rMGGAC run on tetragonal SnMgLi2Se4 (space group I-4) (remark: doubtful: the run may have ended in a false, metastable or unconverged electronic or spin state) finished: harmonic mean of the directional hole effective masses = 0.727 m_0